1. (101) surface of α-cristobalite SiO2 with a single-silanol density of 4.9 nm⁻², B atom (in BBr2; bonded to 2 Br, and to O of the surface) of the adsorbed product of the step O-H* + BBr3 → O-BBr2* + HBr, coverage = 0.61/nm2: r2SCAN on r2SCAN+rVV10 geometries (remark: the product may have lower forms) B Bader charge (ground state) 1.98 e, net Bader charge of the core-ionized boron atom, core-hole charge included 0.86 e, number of electrons gained by the adsorbate on core-hole formation from Bader analysis, which overestimates the charge transfer 0.45
2. (Ba, Mo):ZrO2, antipolar orthorhombic Pbca, Ba/(all cations) = 3.12%, Mo/(all cations) = 3.12%, no applied stress, one SQS realization with cell contents Zr30BaMoO64: r2SCAN+rVV10 (remark: not checked against measurements) shortest axis of the pseudocubic unit cell 5.051 Å, intermediate axis length of the pseudocubic unit cell 5.104 Å, long-axis lattice parameter of the pseudocubic cell 5.274 Å
3. AlN, Ge_{Al}-Hf_{Al}, charge -1, spin 1/2, about Cs symmetry, nucleus: Ge with 3 N at 1.99 to 2.00 Å and 1 Hf at 2.59 Å, part of the defect, 2.59 Å from the atom with the most spin: hybrid DFT (HSE06) (remark: the isotropic part lacks core polarization) smallest-magnitude principal value of the ⁷³Ge hyperfine tensor 62.9 MHz, principal HFCC A(⁷³Ge), intermediate in magnitude 78.3 MHz, ⁷³Ge principal hyperfine coupling constant (largest in magnitude) 82.7 MHz
4. amorphous In-Ga-Zn oxide (In:Ga:Zn = 10:1:1), Zn atom (bonded to 4 O; 3.68 Å from the defect) at an O vacancy holding one H (charge +1; as H on metal; the missing O was bonded to 4 In; nearest metals In at 2.1 Å, In at 2.1 Å, In at 2.5 Å, In at 2.9 Å and Zn at 3.7 Å): HSE06 on r2SCAN geometries (remark: such values missed their lab check; a learned potential made the glass) ⁶⁷Zn quadrupole coupling constant (C_Q) -17.0 MHz